Formula & Space group & Case & Method & Remark & Result \\
\hline
rutile TiO2 with 1 Lu for Ti and 1 Ta for Ti in 16 formula units & - & lowest arrangement found, stress-free, space group Cm, the ideal rutile cell's axes a ≤ b & DFT-LDA & not checked against measurements; the rutile cell can't hold a distortion that may lower it & cell parameter a 4.583 Å; cell parameter along the b axis 4.583 Å; c-axis lattice constant 2.954 Å; volume per formula unit 31.03 Å3; largest cell-angle deviation Δθ_max from 90° 0.3 deg \\
Al3Ni & Pnma & randomly placed Al vacancies, 6.2 per 100 lattice sites, or 8% of the Al sites & GGA-PBEsol & the lattice partly rebuilt itself on relaxing; a cell changed shape, which a film might not allow; not fully relaxed & typical nearest-neighbour Ni–Ni separation 3.95 Å; typical nearest-neighbor distance from Ni to Al 2.36 Å; typical nearest-neighbour Al–Al separation 2.65 Å \\
2H-AlN & - & As on the Al site (AsAl), net magnetization 0 μB (q = 0), 1 μB (q = -1) & HISS & one charge is never the lowest (negative U); such values missed their lab check & ΔE_rel at q = 0, initial geometry q = -1 1.81 eV; mean number of phonons emitted (Huang–Rhys factor) on relaxing in charge state 0 from the charge -1 geometry 37; energy of the effective phonon mode at charge 0, 1D configuration coordinate for the 0/-1 transition 45 meV; ΔE_rel at q = -1, initial geometry q = 0 1.63 eV; mean number of phonons emitted (Huang–Rhys factor) on relaxing in charge state -1 from the charge 0 geometry 47; energy of the effective phonon mode at charge -1, 1D configuration coordinate for the 0/-1 transition 32 meV \\
GaSb & F-43m & recoiling Ga atom, bonded to 4 Sb, 144-atom cell at 0 K, kicked about 3° off [-1-1-1], 68° from pointing at a bonded neighbour, on a line that passes 2.3 Å from the Sb atom 4.5 Å ahead & r2SCAN molecular dynamics & not checked against measurements; from the kinematics of one head-on collision with a free atom & E_min of H ions to transfer E_d (any surviving defect) 107 eV; E_min of He ions to transfer E_d (any surviving defect) 29.4 eV; E_min of B ions to transfer E_d (any surviving defect) 13.0 eV; E_min of F ions to transfer E_d (any surviving defect) 8.97 eV; E_min of Ar ions to transfer E_d (any surviving defect) 6.52 eV; E_min of As ions to transfer E_d (any surviving defect) 6.05 eV \\
Si & Fd-3m & substitutional Zn on the Si site at the 90° Shockley partial dislocation, Burgers vector 1/6⟨112⟩, line along ⟨110⟩, glide plane (111), core structure: glide set, with the double-period reconstruction, one defect per 15.4 Å of line & r2SCAN meta-GGA & this method missed its lab check & E_b to the dislocation (E_b > 0 attractive), E_F − E_VBM = 0.07 eV 1.02 eV; E_b to the dislocation (E_b > 0 attractive), E_F − E_VBM = 0.59 eV 0.63 eV \\
(Ca, Ti) co-doped layered hexagonal AlN with 16.7% Ca and 16.7% Ti on the cation sites, layers held flat & - & 0% biaxial strain relative to the wurtzite phase's (0001) plane, one Al32Ca8Ti8N48 SQS cell & r2SCAN+rVV10 & - & effective coordination number of nitrogen 3.3; d_mean(N), bond length 1.880 Å \\
RuSi & Pm-3m & randomly distributed Cl_Si substitutional defects, Si-site fraction 12%, overall site fraction 6.1/100 & GGA-PBEsol & - & minimum Cl–Cl nearest-neighbor distance 2.77 Å; closest Cl···Si contact 2.73 Å; closest Cl···Ru contact 2.25 Å; minimum Si–Si nearest-neighbor distance 2.73 Å; closest Si···Ru contact 2.32 Å; minimum Ru–Ru nearest-neighbor distance 2.72 Å \\
HfZrO4 & Pc & interstitial N, net spin 1 μB at charge +2 and 0 μB at charge +1, in a metastable form at charge +1 & HISS & such values missed their lab check & full width at half maximum of the emission band at 0 K for electron capture at charge +2 0.68 eV \\